r²SCAN+rVV10 predicts that Pb2SeF2 in P-3m1, trigonal has a calculated density of 8.08 g/cc, a ΔE vs. competing phases of 58 meV/atom and a cohesive energy (E_coh) of 3.90 eV/atom.

DFT-PBE gives lanthanum oxyselenide in P2_1/m, monoclinic a calculated density of 5.80 g/cc, a ΔE vs. competing phases of -102 meV/atom and a cohesive energy (E_coh) of 6.56 eV/atom.

r²SCAN+rVV10 predicts that Rb2CuBr6 in C2/c, monoclinic has a calculated density of 3.72 g/cc, a ΔE vs. competing phases of 79 meV/atom and a cohesive energy (E_coh) of 2.62 eV/atom.

r²SCAN+D4 predicts that aluminum oxide chloride in Pmmn, orthorhombic has a calculated density of 2.93 g/cc and a ΔE vs. competing phases of 6 meV/atom. Experiment gives AlOCl (Pmmn) a density of 2.6 g/cm³ (powder, X-ray density, X-ray diffraction).

DFT (r2SCAN) gives LiAlSi4O10 in P2, monoclinic a calculated density of 2.38 g/cc, a ΔE vs. competing phases of 8 meV/atom and a cohesive energy (E_coh) of 6.29 eV/atom. Measurements on LiAlSi4O10 (petalite, P2/c) find a density of 2.42 g/cm³ (specific gravity of mineral).

r²SCAN+U gives Ba2CoFeO6 in R-3m, rhombohedral a calculated density of 6.32 g/cc and a ΔE vs. competing phases of 30 meV/atom.

DFT (r2SCAN) predicts that Na4CdO3 in P-1 has a calculated density of 3.52 g/cc and a cohesive energy (E_coh) of 3.07 eV/atom.

DFT (r2SCAN) predicts that Cs2ZrF6 in P-3m1 has a calculated density of 4.43 g/cc, a ΔE vs. competing phases of -36 meV/atom and a cohesive energy (E_coh) of 5.06 eV/atom.